With rev-vdW-DF2//r2SCAN+rVV10, we obtain for the reaction HfCl4 → HfCl3* + Cl* at a full inhibitor layer of dichlorodimethylsilane (bound by SiMe2Cl2 + H* → SiC2H6Cl* + HCl; 3.3 per nm²) on amorphous HfO2 surface with an OH density of 6.7 nm⁻² (1.19 nm² cell) (remark: not checked against measurements; one patch of a glass that a learned potential made) a reaction energy before product desorption, relative to the separated reactants of 1.16 eV.
With transition-state theory on r2SCAN+rVV10, we obtain for the reaction Ru(cymene)(chd) → Ru(cymene)* + chd* (Ru(cymene)(chd) = (1,3-cyclohexadiene)(p-cymene)ruthenium) at a full inhibitor layer of aniline (bound by aniline → C6H6N* + ½ H2; 4.5 per nm²) on clean TiN(100) (1.78 nm² cell, gas at 10 Pa) (remark: not checked against measurements; a surface atom is drawn up, over an unknown barrier; from a constrained structure, not a true saddle; the final products' energy is unknown; with estimated vibrations) a log10 of the site-normalized net reaction rate in s⁻¹ at 150 °C, with competing channels neglected of -68.0, a log10 of the site-normalized net reaction rate in s⁻¹ at 250 °C, with competing channels neglected of -55.5 and a log10 of the site-normalized net reaction rate in s⁻¹ at 350 °C, with competing channels neglected of -47.0.
With r2SCAN+rVV10, we obtain for the reaction O-H* + AlHMe2 → O-AlHMe* + CH4 (AlHMe2 = hydridodimethylaluminium) at a full inhibitor layer of (dimethylamino)trimethylsilane (bound by SiMe3(NMe2) + H* → SiC3H9* + C2H7N; 0.7 per nm²) on SiOCH, modeled as methylated amorphous SiO2 with 2.8 Si-CH3 and 1.4 OH per nm² (1.45 nm² cell) (remark: one patch of a glass that a learned potential made; the slab may have a lower form) a transition-state H–C distance (reacting atoms) of 1.55 angstrom, a transition-state Al–O distance (reacting atoms) of 1.94 angstrom, a transition-state O–H distance (reacting atoms) of 1.16 angstrom and a transition-state Al–C distance (reacting atoms) of 2.07 angstrom.